Simulation summary

gaseous BH3(NMe3), name: trihydrido(trimethylamine)boron by ωB97X-D3(BJ) => B-H distance (center to ligand) 1.218 Å, B-N distance 1.644 Å, H-B-H angle 113 degrees, H-B-N angle 106 degrees
gaseous BH(OtBu), name: (tert-butoxo)hydridoboron by ωB97X-D3(BJ) => B-H distance (center to ligand) 1.206 Å, B-O distance 1.326 Å, H-B-O angle 121 degrees
gaseous BH3(NH3), name: amminetrihydridoboron by ωB97X-D3(BJ) => B-H distance (center to ligand) 1.213 Å, B-N distance 1.658 Å, H-B-H angle 114 degrees, H-B-N angle 105 degrees
gaseous BH2(PH3)⁺, singlet, cation of: dihydrido(phosphine)boron by ωB97X-D3(BJ) => B-H distance (center to ligand) 1.183 Å, B-P distance 1.963 Å, H-B-H angle 127 degrees, H-B-P angle 116 degrees
gaseous BH(OEt)⁺, singlet, cation of: ethoxohydridoboron by ωB97X-D3(BJ) => B-H distance (center to ligand) 1.173 Å, B-O distance 1.211 Å, H-B-O angle 180 degrees
gaseous BHCl2⁻, doublet, anion of: dichloroborane by ωB97X-D3(BJ) => B-H distance 1.204 Å, B-Cl distance (center to ligand) 1.867 Å, Cl-B-Cl angle 112 degrees, Cl-B-H angle 113 degrees
vapor-phase ligand metathesis of BBr₃ with Si₂H₆ giving BHBr₂ and SiH₃SiH₂Br by ωB97X-D3(BJ) => B-H distance (new bond in the first product) 1.19 Å, B-H Mayer bond order (new bond in the first product) 0.99, Hirshfeld charge on the B in the first product 0.12 e, Si-Br distance (new bond in the second product) 2.23 Å, Si-Br Mayer bond order (new bond in the second product) 1.11, Hirshfeld charge on the Si at the reaction site in the second product 0.22 e
the gas-phase ligand exchange BBr3 + AlH(CH3)2 → BHBr2 + Al(CH3)2Br by ωB97X-D3(BJ) => B-H distance (new bond in the first product) 1.19 Å, B-H Mayer bond order (new bond in the first product) 0.99, Hirshfeld charge on the B in the first product 0.12 e, Al-Br distance (new bond in the second product) 2.27 Å, Al-Br Mayer bond order (new bond in the second product) 1.12, Hirshfeld charge on the Al in the second product 0.55 e
gaseous BH3(PMe3), name: trihydrido(trimethylphosphine)boron by ωB97X-D3(BJ) => B-H distance (center to ligand) 1.218 Å, B-P distance 1.898 Å, H-B-H angle 113 degrees, H-B-P angle 105 degrees